formula, space group, theory, result
NPtRhSr2, P4/mmm, r²SCAN, bulk resistivity times mean free path along the axis where the product is largest 103 ×10⁻¹⁶ Ω m²
Au2Sn2Sr, P21/m, r²SCAN, bulk resistivity times mean free path along the axis where the product is largest 25.0 ×10⁻¹⁶ Ω m²
Ca8PdZn2, C2/m, r²SCAN, bulk resistivity times mean free path along the axis where the product is largest 25.4 ×10⁻¹⁶ Ω m²; degree of transport spin polarisation -8 %
InPd5Y2Zn2, P4/mbm, r²SCAN, bulk resistivity times mean free path along the axis where the product is largest 28.3 ×10⁻¹⁶ Ω m²
IrMnO4, Cmmm, r²SCAN+U, bulk resistivity times mean free path along the axis where the product is largest 82.0 ×10⁻¹⁶ Ω m²; degree of transport spin polarisation 50 %
CrFe4Pd15, P4/mmm, r²SCAN, bulk resistivity times mean free path along the axis where the product is largest 20.2 ×10⁻¹⁶ Ω m²; degree of transport spin polarisation 55 %
BaGe2In6, P4/mmm, r²SCAN, bulk resistivity times mean free path along the axis where the product is largest 14.6 ×10⁻¹⁶ Ω m²
Nd7Pt3, P63mc, r²SCAN, bulk resistivity times mean free path along the axis where the product is largest 35.5 ×10⁻¹⁶ Ω m²
Al2Au2CuSc2Zn, P-4m2, r²SCAN, bulk resistivity times mean free path along the axis where the product is largest 19.4 ×10⁻¹⁶ Ω m²
Cu6GeZn2, P-1, r²SCAN, bulk resistivity times mean free path along the axis where the product is largest 10.9 ×10⁻¹⁶ Ω m²
Ca2YGa8, Immm, r²SCAN, bulk resistivity times mean free path along the axis where the product is largest 85.0 ×10⁻¹⁶ Ω m²
Ca3Au2Sn, P4/mmm, r²SCAN, bulk resistivity times mean free path along the axis where the product is largest 27.6 ×10⁻¹⁶ Ω m²